Compound	Space group	System	Functional	Remark	Energy of defect formation with the Fermi level at the gap centre [eV]
AlN (aluminum nitride)	P4₂/mnm	Si substituting for Al, in the growth limit that most favours this defect	r2SCAN with HSE06 band edges	-	-0.34
Sr₃GaN₃ (strontium gallium nitride)	P6₃/m	antisite Sr on the Ga sublattice, in the growth limit that most favours this defect	r2SCAN with HSE06 band edges	-	3.14
SnS₂ (tin sulfide)	R3̄m	Cl substituting for S, Wyckoff position 6c at (0, 0, 0.36), growth conditions giving the defect its lowest formation energy	r2SCAN+rVV10 with HSE06 band edges	further charges may be stable	0.00
ordered SrSe₀.₂₅S₀.₇₅	C2/m	Er substituting for Sr, most favourable growth environment for this defect, position 4i, (x, y, z) = (0.37, 0, 0.13)	r2SCAN+rVV10 with HSE06 band edges	-	-0.89